Computed values

Formula, Symmetry, Functional, Result
Pt₂MgSi₂, C2/m, DFT-r2SCAN, real part of the dielectric function at 633 nm 4.1; imaginary part of the relative permittivity at 633 nm 15
Ba4PtAu, P4/mmm, DFT-r2SCAN, interband part of Im ε(ω) at a photon energy of 0.5 eV 40; interband part of Im ε(ω) at a photon energy of 0.75 eV 28; interband part of Im ε(ω) at a photon energy of 1 eV 32; interband part of Im ε(ω) at a photon energy of 1.25 eV 22; interband part of Im ε(ω) at a photon energy of 1.5 eV 10; interband part of Im ε(ω) at a photon energy of 2 eV 3.8
LiNiGaF6, P42nm, r2SCAN+U, hull distance 0.0 meV atom⁻¹; density 4.35 g/cm^3
type-II clathrate Ge, Fd-3m, DFT-r2SCAN, elastic modulus c11 120 GPa; elastic modulus c12 33.0 GPa; elastic modulus c44 43.1 GPa
Cu₂Pd₇Sr₃, R-3m, DFT-r2SCAN, Drude plasma energy ħΩ_p 2.96 eV; square root of the mean-square Fermi velocity 4.21 ×10⁵ m/s; ρ·λ 25.2 ×10⁻¹⁶ Ω m²; lowest plasma frequency ω_p 2.37 eV; ħω_p (max) 3.21 eV; product of resistivity and electron mean free path along the most favourable axis 21.5 ×10⁻¹⁶ Ω m²
PtHF₆, C2/m, r2SCAN+rVV10, magnitude of m_s(Pt) with SOC 0.30 Bohr magnetons
Pt₂LaGeSb, P2₁/m, DFT-r2SCAN, bare intraband plasma frequency ħω_p 4.38 eV; lowest bare plasma energy over all polarisations 3.20 eV; lowest plasmon energy 12.83 eV; solar absorptance α_s (opaque) 47 %; visible light transmission (VLT) through a 10 nm film 32 %; spectral width of the indefinite-permittivity range 0.00 eV
Cu₂LaRa₂TlO₇, Pmm2, r2SCAN+U, cell volume per atom 15.7 Å^3/atom